First-principles data

* ZnMgSeTe (space group P3m1), neutral Mg_Zn center, 36-atom simulation cell: HSE06@PBE calculated largest eigenvalue gap in the neighborhood of the Fermi level 1.399 eV, calculated highest occupied to lowest unoccupied eigenvalue gap 1.399 eV
* β-Si3N4 (space group P63/m), S substituting for N (site 1 of 2), 1 in 24: r2SCAN+rVV10 total magnetic moment per cell 1 Bohr magnetons, largest atomic spin magnetic moment 0.037 Bohr magnetons
* Ga2PSb (11-20) (space group P3m1), slab thickness = 8.3 Å: PBE ionisation energy 4.94 eV
* TiVO4 (space group P2_1/m): PBE largest atomic spin magnetic moment 1.011 Bohr magnetons